Simulation summary

NW (Pm-3m), F at a vacancy trap on the W sublattice, F next to 3 W, host N displaced off the lattice sites, including the vacancy's formation, F taken from HF with release of H2, removed W referred to the pure element; PBEsol on rescaled r2SCAN geometries (remark: not checked against measurements); dissolution energy neglecting zero-point vibrations 3.14 eV; energy of dissolution (r2SCAN ZPVE included) 3.09 eV
V_Se–O_Se vacancy–substitution complex, coplanar, in isolated monolayer 2H-WSe2; r2SCAN+rVV10 (remark: not checked against measurements); binding energy (energy cost of separating the pair) for neutral defects 0.02 eV
bare, unpassivated (001) surface of the C54 polymorph of TiSi2, surface Si atom (bonded to 2 Si and 4 Ti, and to 2 Si of the adsorbate; 0.1 Å above the adsorbate-free surface's top heavy atom) beside intact adsorbed Si2H6, coverage 0.64 per nm²; r2SCAN+rVV10 (remark: the thin slab distorts; the surface is metastable, as it has a lower form; partly dissociated, with a bond stretched by over 18%; at best metastable, as a reacted form is lower); min. Si-Si bond distance 2.52 Å; length of the longest silicon–silicon bond 2.60 Å; shortest Si-Ti bond distance 2.58 Å; longest Si–Ti bond 2.86 Å; shortest bond length Si-Si (to the adsorbate) 2.39 Å; longest bond length Si-Si (to the adsorbate) 2.42 Å
gas-phase dissociation InMe(AsH3) → InMe + AsH3; PBE0-D3(BJ)//ωB97X-D3(BJ) (remark: not checked against measurements); BDE at 0 K 0.15 eV
Pca21 Hf0.5Zr0.5O2(001) capacitor with SrO-terminated SrVO3(001) electrodes under short-circuit boundary conditions, 8 cation planes thick, ordered alloy, cubic perovskite SrVO3 strained to fit the film, abrupt single-domain model, polarization counted from cubic fluorite; PBEsol on r2SCAN+rVV10 geometries (remark: the same calculation in r2SCAN+rVV10 missed its lab check; the electrode is strained by up to 6.8%; sensitive to spin; includes any change in the interface's bonding); ΔφBn on switching P from pointing toward the electrode to pointing away from it -0.35 eV
SiMe2Cl2 adsorbed on hydroxylated α-Al2O3(0001), with 15.3 bridging OH per nm², coverage 0.73 per nm², intact; ωB97M-V//r2SCAN+rVV10 (remark: not checked against measurements); Ead (negative values indicate attraction to the surface) -0.57 eV
amorphous InGaZnO4 cooled from the melt at 270 K/ps, Zn atom (bonded to 4 O; 3.25 Å from the defect) at an O vacancy (charge +2; the missing O was bonded to 3 In and 1 Zn; nearest metals In at 1.8 Å, Zn at 2.2 Å, In at 2.4 Å, In at 2.6 Å and Zn at 3.3 Å); LAK on r2SCAN geometries (remark: such values missed their lab check; a learned potential made the glass; includes a lasting rearrangement of the glass); ⁶⁷Zn quadrupole coupling constant (C_Q) 21.6 MHz
Y-doped wurtzite AlN with Y on 16.7% of cation sites, (0001) film at +1% biaxial strain, one quasi-random Al40Y8N48 cell, single domain; r2SCAN+rVV10; clamped-ion piezoelectric constant e33 -0.44 C m⁻²; relaxed-ion minus clamped-ion piezoelectric constant e33 2.41 C m⁻²; clamped-ion elastic modulus C33 394 GPa
c-In2O3, ruthenium substituting for indium, in its lowest form at each charge; HSE (remark: not checked against measurements); trace of the relaxation volume tensor for q = +2, EF at the VBM -4.4 Å^3; charge-state +2 relaxation volume, Fermi level pinned to the conduction band edge 7.5 Å^3
monoclinic HfO2(010) between W(110) electrodes, mean line of the regular W atoms inside the electrode in a stack; PBEsol on r2SCAN geometries (remark: one small model of the interface); atom-to-atom standard deviation σ of the W 4f chemical shift (initial state) 0.02 eV
Ba2N (R-3m), r2SCAN structure; PBEsol + Boltzmann transport with a constant relaxation time (remark: the same calculation in r2SCAN missed its lab check on Hall coefficients for a constant mean free path; without dispersion, so weakly bound layers or chains may lie too far apart; so anisotropic that a polycrystal's value can lie far from the mean); ordinary RH at 295 K (H ∥ a, low-field limit, negative if electron-like) -9.88 ×10⁻¹⁰ m³/C; weak-field ordinary Hall constant at 295 K for a c-axis field (positive if hole-like) -4.31 ×10⁻¹⁰ m³/C; low-field ordinary Hall constant at 295 K, averaged over field directions (positive if hole-like) -8.02 ×10⁻¹⁰ m³/C
c-Si, nitrogen–germanium defect pair (N_i–Ge_Si), charge 0, spin 1/2, about Cs symmetry, nucleus: Si with 1 N at 1.76 Å, 2 Si at 2.33 Å and 1 Ge at 2.49 Å, 3.0 Å from the atom with the most spin; DD-PBE0 on HSE06 geometries; spin-up minus spin-down electron count in the atom's Voronoi cell 0.016 electrons